DFT results

vdW-DF2 run on Ru(acac)3 precursor on bare Cu(111), coverage 0.67 per nm², intact finished: closest bonding distance of adsorbate O to surface Cu = 2.14 angstrom